Simulation summary

Within r2SCAN+rVV10, DyCl3 [Cmcm] (remark: 4f levels left out) is found to have a calculated band gap of 4.0 eV. the HoIr₃Ge₇ (11-26) surface [R-3c] was studied in r2SCAN+rVV10, where its work function φ equals 4.7 eV. Within DFT (r2SCAN), MgTi3N4 [R-3m] is found to have a polarization contrast in reflectance at 633 nm of 39 points, a mean imaginary relative permittivity ε″ due to interband transitions in the 800–2500 nm range of 19.9, a spectrally averaged (700–1350 nm) volume-normalised absorption of a small nanosphere in water of 14.2 μm² per μm³ and a spectrally averaged (400–700 nm) volume-normalised absorption of a small nanosphere in water of 18.8 μm² per μm³. CoTi2O5 [Cmcm] was studied in harmonic phonons (r2SCAN+U, with PBEsol+U's Born charges), where its minimum Γ-point optical phonon frequency using r2SCAN with a Hubbard U correction (imaginary modes negative) equals 105 cm^-1, its r²SCAN+U mean phonon frequency ⟨ω⟩ equals 376.8 cm^-1, its zero-point vibrational energy (ZPVE) calculated with r2SCAN+U equals 70.1 meV atom⁻¹ and its highest phonon frequency ω_max calculated with r²SCAN+U equals 859 cm^-1. Within r2SCAN+rVV10, Cu₂ZnSiSeS₃ [Cm] is found to have a lattice contribution to the thermal conductivity at room temperature, maximized over direction (Boltzmann equation, r2SCAN functional) of 7.77 W/m-K. Ag₄SiO₄ [P4₂/n] was studied in DFT (PBEsol), where its modulus of elasticity in shear equals 14 GPa and its Young's modulus equals 39 GPa. Within r2SCAN+rVV10, Ba₅Ga₆O₁₄ [Cmc2₁] is found to have a minimum optical phonon frequency at q = 0 of -7 cm^-1 and a highest zone-centre vibrational frequency including the LO shift of 754 cm^-1. Within DFT (r2SCAN), La₂RuRh₄B₄ [Fmmm] is found to have a modulus of elasticity in shear of 96 GPa and a Young's modulus of 248 GPa. Within perturbation theory (r2SCAN), BaCu₂GeSe₄ [P3₁21] is found to have a high-frequency dielectric constant ε_∞ used in the AMSET calculation of 8.8. Within r2SCAN+rVV10, TiAs [P6₃/mmc] is found to have a magnetization M of 0.0 μB per atom. Mg₂ZrCu [P4/nmm] was studied in r2SCAN, with independent particles, where its Im(ñ) of the film at 193 nm equals 1.71, its refractive index n of the film at 193 nm equals 0.71 and its thickness for OD 3 at 193 nm equals 68 nm. AgTa2Te4 [Pm] was studied in DFT (r2SCAN) (remark: metallic, and in good metals electrons carry most of the heat), where its mean sound velocity (Debye average) equals 1.83 km s⁻¹, its longitudinal sound velocity along the fastest direction equals 3.83 km s⁻¹, its minimum sound velocity over all directions equals 1.23 km s⁻¹, its characteristic acoustic impedance of the polycrystalline material equals 27.8 MRayl and its Cahill–Watson–Pohl κ_L,min at room temperature equals 0.40 W/m-K. Within DFT (r2SCAN), Sr₄AuZn₃ [P4/mmm] is found to have an incompressibility of 32 GPa. Within DFT (r2SCAN), Hf2NbAl [Cmcm] is found to have a D_calc of 10.26 g/cc, an E_hull (compound itself excluded from the hull) of 25 meV atom⁻¹, a crystal binding energy relative to isolated atoms of 5.93 eV atom⁻¹ and a density of states at the Fermi level of 0.67 per eV per atom. Within DFT (r2SCAN), Ba₂Zn₆Ge₃ [P-62m] is found to have a volume per atom of 21 Å³ per atom. Within hybrid DFT (HSE06), CdZnS₂ [Pmn2₁] is found to have a calculated band gap of 2.6 eV. Within r2SCAN+U, Cu₃(PO₄)₂ [P-1] is found to have a D_calc of 4.48 g/cc and an E_hull (compound itself excluded from the hull) of -14 meV atom⁻¹. Within DFT (r2SCAN), the (10-13) surface of Hf2Ta2Al3 [P6/mmm] is found to have a surface energy per unit area of 2.4 J/m². Within G0W0 with spin-orbit coupling, AsS₂ [C2/m] is found to have a calculated band gap of 1.6 eV. Within r2SCAN+rVV10, the LaCuOS (102) surface [P4/nmm] is found to have an ionization potential of 3.7 eV. Within r2SCAN+rVV10, the Cd₃ZnSe₄ (001) surface [I-42m] is found to have a surface energy per unit area of 0.6 J/m². PbSb₂Te₄ [R-3m] (temperature: 600, bands: hse06) was studied in Boltzmann transport at a constant relaxation time (r2SCAN's bands fitted to HSE06's, with spin-orbit coupling), where its thermopower of the undoped material at 600 K equals -13 μV/K. the CoSn₂ (211) surface [I4/mcm] was studied in DFT (r2SCAN), where its work function φ equals 4.4 eV. Within linear response in r2SCAN, Rh3Cu [I4/mmm] is found to have a total EPC strength of 0.35.